## bare NiSi(010), in the setting Pnma, whose b is the shortest axis, surface Ni atom (bonded to 5 Si, and to Ta of the adsorbate; 0.2 Å below the adsorbate-free surface's top heavy atom) beside intact adsorbed TaF5, coverage 0.89 per nm²
r²SCAN ΔSCF on r²SCAN+rVV10 geometries results
remark: its lab check passed, but had no case like this; the thin slab distorts; the surface is metastable, as it has a lower form; partly dissociated, with a bond stretched by over 18%; at best metastable, as a reacted form is lower
Ni 2p3/2 binding energy shift relative to the substrate peak: 0.18 eV
initial-state contribution to the substrate-referenced nickel 2p3/2 binding-energy shift: 0.14 eV
final-state (screening) contribution to the Ni 2p3/2 binding energy shift from the substrate line: 0.04 eV

## clean Ni(111) surface, surface Ni atom (bonded to 9 Ni, and to O of the adsorbate; level with the adsorbate-free surface's top heavy atom; one of 3 alike) beside reacted MoO2Cl2 (split into ClMoO2 (on Ni) and Cl (on Ni)), adsorption density 1.20 nm⁻²
RPBE ΔSCF on r²SCAN+rVV10 geometries results
remark: its lab check passed, but had no case like this; other products may be lower; about the mean of a spin-split line
Ni 2p3/2 binding energy shift relative to the substrate peak: -0.17 eV